Simulation summary

## wurtzite GaN (P63mc), interstitial W, charge 0
r2SCAN results
remark: such values missed their lab check, which had only other elements; metastable, as the same atoms form a lower defect
initial-state Ga 2p binding-energy shift from the perfect crystal (one atom 3.7 Å from the defect's centre): 0.16 eV